DFT results

A surface N atom (bonded to H and Al, and to W of the adsorbate; 0.2 Å above the adsorbate-free surface's top heavy atom) beside intact adsorbed WF6 on AlN(10-10) with 1 ML of NH2 on Al and 1 ML of H on N (1 ML = one per top-layer atom of that element) (adsorbed at an areal density of 1.08/nm²) was studied in HSE06 ΔSCF on r2SCAN+rVV10 geometries (remark: its lab check passed, but had no case like this; at best metastable, as a reacted form is lower; a bond of the surface opens), where its N 1s binding energy (referenced to the vacuum level of the adsorbate-free surface, calibrated to one measured line) equals 401.47 eV and its N 1s BE shift from the substrate signal equals 0.53 eV.